Simulation summary

Crystal & Space group & System & Functional & Remark & Density of states N(E) averaged over approximately E_F ± 0.4 eV [states/eV per atom] \\
\hline
CaPd2Sn & Pmmn & neutral Pd vacancy, 32-atom cell & optB88-vdW & - & 0.437 \\
2H-niobium(IV) selenide & P63/mmc, hexagonal & - & r2SCAN+D3(BJ) & doubtful: a reported test of magnetic order or of stability may not show what is said of it & 0.713 \\
RuMoHf2 & P4/mmm, tetragonal & Mn dopant on a Ru site, 1/8 substitution & r2SCAN+rVV10 & - & 0.890 \\
B2 CuPd & Pm-3m, cubic & Hf dopant on a Cu site, dopant: Hf, 25% & rSCAN & doubtful: the average over energy may be far from the value at the Fermi level itself, and can even change the other way & 0.372 \\
La6CO5 & C2/m & neutral La vacancy (site 2 of 2), 36-atom cell & HSE12s & - & 0.269 \\
Pd6Au5Al & Immm & neutral Au vacancy (site 2 of 3), 24-atom cell & r2SCAN+SOC & - & 0.431 \\
CoCeSi2 & Cmcm, orthorhombic & Ge dopant on a Si site (3-fold site), 1/16 substitution & DFT-r2SCAN & doubtful: two programs disagree under PBEsol & 1.188 \\
CaLa2Te3 & P-3m1 & neutral La interstitial, 24-atom cell & DFT-r2SCAN & - & 0.564 \\